DFT results

r2SCAN+rVV10//rev-vdW-DF2 gives the reaction Al(CH3)2* + CoCl2* → Al(CH3)2Cl* + CoCl* on Co(0001) (remark: the same calculation in rev-vdW-DF2 missed its lab check; the path may rise further; only an estimate, as no saddle converged; a reactant or product has no intact minimum; further bonds break past the saddle) an E_act vs. separately adsorbed reactants of 0.32 eV.
r²SCAN gives an O atom (bonded to 2 In, 1 Ga and 1 Zn; 3.45 Å from the defect) at an O vacancy (charge 0; the missing O was bonded to 2 In, 1 Ga and 1 Zn; nearest metals Zn at 1.4 Å, In at 1.8 Å, In at 2.3 Å, Ga at 2.7 Å and Ga at 3.8 Å) in amorphous 2:3:1 indium-gallium-zinc oxide (remark: such values missed their lab check; a learned potential made the glass) an electric quadrupole coupling constant C_Q of the O-17 nucleus of 3.19 MHz and an EFG tensor asymmetry of 0.39.
PBEsol on HSE06 geometries predicts that a Si dangling bond (backed by three O) (charge 0; spin moment 1 μB; 6.1 Å into the amorphous SiO2 from the interface; nearest its centre are Si at 0.0 Å, O at 1.6 Å and O at 1.6 Å) in a stack of nitrided SiO₂ on Si₀.₇₅Ge₀.₂₅(110) strained to the Si lattice constant (remark: atoms' shifts narrowly missed their lab check; one small model of the interface) has a mean initial-state O 1s core-level shift (CLS) in binding energy due to the defect for 2 atoms at 3.6 Å from its centre of 0.01 eV, a mean initial-state O 1s core-level shift (CLS) in binding energy due to the defect for 2 atoms at 3.7 Å from its centre of 0.01 eV, a defect-induced Si 2p BE shift in the initial-state approximation (one atom, 3.8 Å from the defect center) of 0.01 eV and a mean initial-state O 1s core-level shift (CLS) in binding energy due to the defect for 2 atoms at 3.9 Å from its centre of 0.01 eV.
HISS gives an O-vacancy–H complex near the interface of HfO₂ on SiO₂ on Si(001) (depth 0.1 Å into a-SiO₂ above interface 1, the upper Si(001) face) (remark: one site in one model; shallow levels aren't counted) a ground-state charge state in the p-type limit (E_F at the Si VBM) of 1 e and a stable charge q with the Fermi energy at the bottom of the Si conduction band of -1 e.
HSE06 gives C_O in rutile SnO₂ (net moment 0 μB in the +4 state and 1 μB in the +3 state, metastable atomic configuration in the +4 and +3 states) (remark: it has rearranged away from the named sites; one charge is never the lowest (negative U); the same atoms are lower as another defect) a mass-weighted atomic displacement between the relaxed +4 and +3 charge states of 3.24 amu^½ Å and a maximum atomic displacement between charge states +4 and +3 of 0.22 Å.
harmonic transition-state theory on RPBE//rev-vdW-DF2 predicts that *Si₃H₈ decomposition to *SiH₃SiH₂ + *SiH₃ over the Si-terminated (101̄2) facet of NbSi₂ already covered by 5.2 I adatoms per nm² (surface cell area 1.53 nm²) (remark: DFT didn't follow the whole path) has a log10 of the reactive sticking coefficient at 300 °C, neglecting site blocking by the layer of -21.8.
ωB97M-V//r2SCAN+rVV10 predicts that the reaction Zr* + 4 F* + 4 Hhfac(g) → Zr vacancy + Zr(hfac)4(g) + 4 HF(g) at a top Zr atom (originally bonded to 6 F) on amorphous ZrF4 (1.39 nm² cell) (remark: r2SCAN+rVV10 missed its lab check on which materials etch; one site of one small amorphous model) has an overall reaction energy, normalized per atom removed of 2.18 eV.
rev-vdW-DF2 predicts that a 2-atom nickel cluster adsorbed on the α-cristobalite SiO₂(101) surface bearing 2.4 trimethylsiloxy and 2.4 OH groups per nm² (lowest-energy structure found, unreacted with the surface) (remark: the same calculation in r2SCAN+rVV10 missed its lab check; an atom lies within the surface; rests on an intact structure that is metastable against reacting with the surface; the program warned about an electronic state) has a mean adsorption energy per atom relative to free atoms (positive = exothermic) of 1.94 eV.
r²SCAN predicts that an O atom (bonded to 1 In, 2 Ga and 1 Zn; 2.51 Å from the defect) at an O vacancy holding two H (charge 0; as two H on metals; the missing O was bonded to 1 In, 1 Ga and 1 Zn; nearest metals Zn at 2.1 Å, Ga at 2.2 Å, In at 2.6 Å, Ga at 2.8 Å and Zn at 3.1 Å) in amorphous In-Ga-Zn oxide (In:Ga:Zn = 1:4:1) (remark: such values missed their lab check; a learned potential made the glass) has an electric quadrupole coupling constant C_Q of the O-17 nucleus of 1.73 MHz and an EFG tensor asymmetry of 0.67.
r2SCAN+rVV10 gives CF adsorbed at the bare (100) face of cubic TaN, distorted (molecularly adsorbed at 0.65 per nm²) (remark: distant slab atoms move, so it may depend on the cell's size; the thin slab distorts; the surface is metastable, as it has a lower form; at best metastable, as a reacted form is lower in r2SCAN+rVV10) a shortest C-Ta bond length between adsorbate and surface of 2.17 Å, a shortest C-N bond length between adsorbate and surface of 1.44 Å and a largest change in d(C–F) from the free to the adsorbed molecule of 0.127 Å.
HSE06 on r2SCAN geometries predicts that an In atom (bonded to 5 O; 3.96 Å from the defect) at an O vacancy (charge +2; the missing O was bonded to 4 In; nearest metals In at 2.1 Å, In at 2.1 Å, In at 2.6 Å, In at 3.0 Å and In at 3.5 Å) in am-In₂O₃ (remark: such values missed their lab check, which had only other elements; a learned potential made the glass) has a nuclear quadrupole interaction constant C_Q(¹¹⁵In) of -139 MHz.
r²SCAN predicts that Ru diffusion along the Σ11 (113)[1-10] symmetric tilt grain boundary in fcc Rh (remark: this method missed its lab check; not relaxed in its magnetic state) has an activation enthalpy of diffusion in the [332̄] direction, including any defect formation enthalpy of 3.49 eV, a change in diffusion activation energy from bulk to boundary (direction of lowest activation energy) of -1.36 eV and an activation energy in the easiest direction minus the bulk value, plus the segregation energy of -1.37 eV.
ωB97M-V/C-PCM//B3LYP-D4 gives the aqueous cleavage of the Y-O bond of YF2(H2O)-OY(OH)2(H2O) (a cluster model of Y2O3) by H3PO4 (3 further explicit waters, etchant at 1 mol/L, a path on which the metal first binds the new group) (remark: this method missed its lab check; the change with temperature is unreliable; rough, as its top isn't a saddle; the metal has fewer neighbors than in many solids, so may react far more easily than its film; the metal may hold too few waters; ωB97M-V's barriers on metals are below measured ones; forms with a further bridge, which can be much lower, were left out) a log10 of the reaction rate per bond in 1/s from the Eyring equation at 80 °C with 1 M etchant of 3.0 and a log10 of the reaction rate per bond in 1/s from the Eyring equation at 160 °C with 1 M etchant of 4.4.
PBEsol + Kubo-Greenwood predicts that randomly placed Cl atoms on Mo sites in Mo [Im-3m] (12.0 per 100 lattice sites, atoms at rest, averaged over directions) (remark: many defects may have changed form on relaxing) has a residual resistivity ρ_0 of 88.1 μΩ·cm and a ratio of residual resistivity ρ_0 to defect content of 7.3 μΩ cm per % of sites.
r²SCAN predicts that an O atom (bonded to 2 In and 2 Zn; to 1 In and 3 Zn without the defect; 1.80 Å from the defect) at an O vacancy (charge +2; the missing O was bonded to 2 In and 2 Zn; nearest metals In at 2.2 Å, Zn at 2.3 Å, Zn at 2.5 Å, In at 2.7 Å and Zn at 2.9 Å) in amorphous indium zinc oxide with an atomic In:Zn ratio of 1:1 (remark: such values missed their lab check; a learned potential made the glass; includes a lasting rearrangement of the glass; the sign means little, as η is near 1) has an electric quadrupole coupling constant C_Q of the O-17 nucleus of 1.77 MHz and an EFG tensor asymmetry of 0.91.
RPBE predicts that a single zinc adatom on the clean (001) face of tetragonal W₂N isostructural with β-Mo₂N (remark: the same calculation in r2SCAN+rVV10 missed its lab check on barriers; the surface is metastable, as it has a lower form) has a lowest hopping diffusion barrier of 0.602 eV and an adatom migration barrier for hopping in the second most favourable direction of 0.642 eV.
LAK on r2SCAN geometries gives a Zn atom (bonded to 5 O at 1.94 to 2.16 Å) in amorphous In-Ga-Zn oxide (In:Ga:Zn = 2:1:3) (defect-free, quenched sample 6) (remark: such values missed their lab check; a learned potential made the glass) a zinc-67 quadrupolar coupling C_Q of -14.8 MHz.
ωB97X-D3(BJ) predicts that the gas-phase abstraction Cu(P(CH3)3)(acac) + OH → Cu(CH3C(O)CHC(CH2)O)(P(CH3)3) + H2O (acac: acetylacetonate) has a Hirshfeld charge q(Cu) in the first product of 0.28 e, a r(O–H) for the bond formed in the second product of 0.96 Å, a MBO(O–H) for the new bond in the second product of 1.00 and a Hirshfeld charge of the oxygen atom in the second product of -0.33 e.
HSE06 gives the Zr_La–Va_O complex in hexagonal La₂O₃ [#164] (charge 0, spin 1/2, on the O site with 4 La at a mean 2.39 Å, about Cs symmetry, nucleus: La with 7 O at 2.37 to 2.88 Å, 3.62 Å from the atom with the most spin, mean of 2 alike) (remark: hardly checked against measurements for such a metal; this charge is never the stable one; the orbital term is left out, and may be large; the isotropic part lacks core polarization) a ¹³⁹La isotropic hyperfine coupling constant of -14.1 MHz and an anisotropic ¹³⁹La hyperfine coupling constant b (A∥ = a + 2b) of 2.36 MHz.
HSE06 ΔSCF gives an O atom (bonded to 2 Al at 1.77 to 1.82 Å and 1 In at 2.32 Å; bonded to the added In; 1.8 Å into the amorphous Al2O3 from the interface) at In on Al's site (charge 0; 2.1 Å into the amorphous Al2O3 from the interface) in a stack of amorphous Al₂O₃/amorphous InGaZn₄O₇ heterostructure (remark: atoms' shifts narrowly missed their lab check; one small model of the interface) a defect-induced shift in the O 1s binding energy of the same atom of 0.42 eV.
r2SCAN on r2SCAN+rVV10 geometries gives a surface Co atom (bonded to 7 Si, and to In of the adsorbate; 0.6 Å below the adsorbate-free surface's top heavy atom; one of 3 alike) beside reacted InMe3 (split into CH3In (on Co and Si), CH3 (on Co and Si) and CH3 (on Si)) on clean CoSi₂(111) surface with Si–Co–Si trilayer termination (adsorption density 0.91 nm⁻²) (remark: other products may be lower) a ground-state q_Bader(Co) of -1.12 e, a Bader charge of Co with the core hole (hole charge included) of -0.80 e and a full span of initial-state Co 2p3/2 XPS shifts within the set of like atoms (highest − lowest) of 0.09 eV.
r2SCAN (VASP) gives Mo on Al's site at the coherent twin boundary on (111) in Al3Sc [Pm-3m] (a mirror twin, relative to its site in the bulk) (remark: not checked against measurements) a site energy ΔE with a coordination shell of 8 Al and 4 Sc, 0.0 Å from the central plane of the planar defect of -0.098 eV, a site energy ΔE with a coordination shell of 8 Al and 4 Sc, 2.3 Å from the central plane of the planar defect of -0.041 eV and a site energy ΔE with a coordination shell of 8 Al and 4 Sc, 4.7 Å from the central plane of the planar defect of 0.020 eV.
r²SCAN gives K_Al in ordered AlSb₀.₁₂₅As₀.₈₇₅ [#216] (site 16e of an ordered alloy, 4 As neighbours, ⟨d⟩ = 2.48 Å) a Bader charge on K for defect charge state q = 0 of 0.74 e and a Bader charge on K for defect charge state q = -2 of 0.73 e.
r2SCAN+rVV10 gives a tetragonal P4mm PbZr₀.₅Ti₀.₅O₃(001) slab between two TiN(001) contacts held at the same potential (16 cation planes thick, ending in (Zr,Ti)O2 below and PbO above, ordered alloy, rock-salt TiN strained to fit the film, abrupt single-domain model, polarized away from the top interface) (remark: not checked against measurements; the electrode is strained by up to 5.5%) a mid-film ε_⊥ (vs. bulk clamped to the film's in-plane lattice) of -0.3 %.